At the WC level, HfPdCuIn in F-43m shows an electronic density of states near the Fermi level (within about 0.2 eV) of 0.386 states/eV per atom and a Fermi velocity averaged over the Fermi surface of 5.273 10⁵ m/s. At the DFT (PBEsol) level, the La-Ag-In-Ga compound LaAgInGa2 in No. 44 shows an electronic density of states near the Fermi level (within about 0.2 eV) of 0.262 states/eV per atom. According to LAK, the Ti-W-Al compound TiW2Al5 in No. 123 has an electronic density of states near the Fermi level (within about 0.2 eV) of 0.496 states/eV per atom. At the r2SCAN+rVV10 level, Co2S in Cmcm shows an electronic density of states near the Fermi level (within about 0.2 eV) of 0.924 states/eV per atom. According to hybrid DFT (HSE06), Ca2Zn2GeSn in No. 187 has an electronic density of states near the Fermi level (within about 0.2 eV) of 0.140 states/eV per atom, a GH of 37.80 GPa, an isotropic Young's modulus in the Voigt–Reuss–Hill (VRH) scheme of 89.74 GPa, an elastic constant C11 of 133.6 GPa, an elastic constant C12 of 37.85 GPa and an elastic constant C13 of 19.26 GPa. At the DFT (r2SCAN) level, the Hg-Sn-Bi compound HgSnBi2 in No. 123 (remark: doubtful) shows an electronic density of states near the Fermi level (within about 0.2 eV) of 0.490 states/eV per atom and a Fermi velocity averaged over the Fermi surface of 8.409 10⁵ m/s. According to hybrid DFT (HSE06), Fe2P-type palladium silicide has an electronic density of states near the Fermi level (within about 0.2 eV) of 0.163 states/eV per atom. At the hybrid DFT (HSE06) level, Ti2InN in R3m shows an electronic density of states near the Fermi level (within about 0.2 eV) of 0.372 states/eV per atom and a Fermi velocity averaged over the Fermi surface of 4.859 10⁵ m/s.